Calculated properties

We ran DFT-r2SCAN on orthorhombic PtCu (space group No. 26) and found that its lattice constant a is 3.782 Å, its lattice constant b is 8.037 Å, its lattice constant c is 5.339 Å, its density is 15.88 g/cm³, its mean distance to the nearest neighbour is 2.596 Å and its shortest distance between two atoms is 2.548 Å. In the lab, PtCu (hongshiite, R-3m) shows a density of 15.75 g/cm³.
When the (100) surface of orthorhombic Zr2CSi (space group No. 31) (film thickness 8.0 Å) is calculated with DFT-PBEsol, the work function is 3.1 eV.
We ran DFT-r2SCAN on a (100) surface slab of Pd2Zn5 (around 13 angstroms thick, outermost zinc swapped out for lithium) and found that its work function is 3.5 eV.
We ran DFT-PBEsol on monoclinic Mg6STe4Se (space group No. 5) (remark: doubtful) and found that its mean electron mass is 0.24 electron masses.
We ran DFT-PBEsol on the (11-20) surface of rhombohedral zinc germanium nitride (ZnGeN2) (space group No. 160) (film thickness 9.6 Å) and found that its electron affinity is 5.1 eV.
We ran DFT-PBEsol on the (100) surface of tetragonal Nb2TiMoC4 (space group No. 119) (film thickness 8.8 Å) and found that its work function is 3.8 eV.
When neutral interstitial hydrogen in tetragonal Zn2PBr (space group No. 122) (32 atoms/cell) is calculated with DFT-r2SCAN, the largest shift of a host atom is 0.840 Å.
When the (10-10) surface of rhombohedral Ba2NF (space group No. 166) (film thickness 10.2 Å) is calculated with PET-MAD-S 1.6 (machine-learned potential), the surface energy is 0.8 J/m².
We ran DFT-PBEsol on tetragonal LaTiSi (space group No. 129) and found that its volume is 22 Å³ per atom.
When As substituting for S (site 2 of 6) in Mg3Cd4S6Se (space group Cm) (1 in 12) is calculated with DFT-r2SCAN, the lattice constant a is 13.77 Å, the lattice constant b is 4.150 Å, the lattice constant c is 12.28 Å, the mean distance from the doped site to its 4 nearest neighbours is 2.621 Å and the change in volume per atom is 1.313 %.
When monoclinic Au3Sn2Sb (space group No. 15) is calculated with DFT-r2SCAN, the shortest distance between two atoms is 2.751 Å.
When the (100) surface of monoclinic Pt4CuGa (space group No. 12) (film thickness 11.0 Å) is calculated with DFT-PBEsol, the work function is 5.7 eV.
We ran DFT (LDA) on the (001) surface of tetragonal Cu4ZrS4 (space group No. 121) (film thickness 5.3 Å) and found that its electron affinity is 4.1 eV.
When a calcium substitutional on magnesium (site 1 of 2) in rhombohedral CsMgH3 (space group No. 166) (doped with 16.7% calcium) is calculated with DFT-HSE06, the lattice constant a is 6.246 Å, the lattice constant c is 23.18 Å, the mean distance from the doped site to its 6 nearest neighbours is 2.234 Å and the change in volume per atom is 4.797 %.
When the (010) surface of monoclinic Cs2In2As2O (space group No. 12) (film thickness 6.5 Å) is calculated with HSEsol, the calculated band gap is 1.4 eV.
We ran SevenNet-l3i5 (machine-learned potential) on triclinic ordered CdAs1.75P0.25 (space group No. 1) and found that its transverse speed of sound in a polycrystal is 1.576 km/s and its elastic Debye temperature is 173.9 K.